Formula & Theory & Remark & Work of separation W$_{sep}$ [J/m^2] \\
\hline
Pm-3m NiAl(110) on Pnma BaI2(001) & r2SCAN+rVV10 & this method failed a lab check: work of separation & 0.42 \\